With r²SCAN+rVV10, we obtain for monoclinic NpLaK<sub>2</sub>Te<sub>4</sub> (P2/m, #10) a mean Bader basin volume (K) of 22.5 Å³, a mean Bader basin volume (La) of 23.7 Å³, a mean Bader basin volume (Np) of 24.4 Å³ and a mean Bader basin volume (Te) of 51.9 Å³.

With r²SCAN, we obtain for rhombohedral In<sub>2</sub>Ni<sub>3</sub>Mg<sub>2</sub> (R3m, #160) a mean Bader basin volume (Mg) of 5.9 Å³, a mean Bader basin volume (Ni) of 18.4 Å³ and a mean Bader basin volume (In) of 22.7 Å³.